DFT results

At the r2SCAN with semicore states level, a Ga atom (bonded to 4 O at 1.82 to 1.87 Å) in non-crystalline In–Ga–Zn oxide with [In]:[Ga]:[Zn] = 3:2:1 (pristine structure from quench run 7) (remark: such values missed their lab check; a learned potential made the glass; the sign means little, as η is near 1) shows a quadrupole coupling C_Q of ⁷¹Ga of 12.4 MHz.

At the DD-r2SCAN level, a complex of an aluminum substitutional and a sulfur substitutional in silicon-I (ground-state configuration in each charge state) shows a lowest principal value of the elastic dipole (positive if it expands the crystal) (charge +1, Fermi level at the valence band top) of 1.6 eV, a middle principal value of the elastic dipole (positive if it expands the crystal) (charge +1, Fermi level at the valence band top) of 2.5 eV and a highest principal value of the elastic dipole (positive if it expands the crystal) (charge +1, Fermi level at the valence band top) of 2.5 eV.

According to r²SCAN, the V_C–F complex in niobium carbide in No. 225 (F with 6 Nb and 12 C neighbors) (remark: rough, from a coarse k-mesh) has a relaxation volume of 4.8 Å³.

At the HSE06 ΔSCF level, an O atom (bonded to 3 Zn at 1.97 to 2.06 Å and 1 In at 2.07 Å; 4.4 Å from the defect's centre; 2.8 Å into the amorphous InGaZn4O7 from the interface) at an O vacancy (charge +2; 0.6 Å into the amorphous InGaZn4O7 from the interface) in a stack of amorphous HfO2 on amorphous InGaZn4O7 (remark: atoms' shifts narrowly missed their lab check; one small model of the interface; includes a wider rearrangement of the stack) shows a core-level O 1s binding-energy shift (relative to the same atom without the defect) of 0.85 eV.

According to r2SCAN+rVV10, anatase TiO2 with 2 In for Ti and 1 W for Ti in 16 formula units (lowest arrangement found, stress-free, space group C2) (remark: not checked against measurements) has a largest displacement of O from its ideal site of 0.17 Å.

At the RPBE on r2SCAN geometries level, a hafnium substitutional in titanium in No. 194 (remark: not checked against measurements) shows a solution energy (against bulk Hf) of 0.16 eV.

According to HSE06-D3(BJ) on r2SCAN+rVV10 geometries, a single Br atom on free-standing graphene with a divacancy whose 4 edge carbons are substituted by N (remark: r2SCAN+rVV10 missed the one such barrier measured; partly strain, at r2SCAN+rVV10's lattice constant) has an energy relative to the free atom (at the transition state for passing through) of 3.10 eV, an energy relative to ½ Br2 (at the transition state for passing through) of 4.25 eV and an energy relative to an adatom on the pristine sheet (at the transition state for passing through) of 3.68 eV.

According to r2SCAN ΔSCF on r2SCAN+rVV10 geometries, a C atom (bonded to H, 2 C and Co; one of 5 alike) of intact adsorbed CoCp(CO)2 on MgO(100) (clean surface) (at a coverage of 0.71/nm²) (remark: not checked against measurements) has an initial-state part of the C 1s shift (relative to C bonded to H, 2 C and Co in gaseous CoCp(CO)2) of 0.47 eV.